Simulation summary

We ran r²SCAN+rVV10 on a (11-22)-oriented surface of Hf2Sb3Sc3 (#193) and found that its WF is 3.6 eV.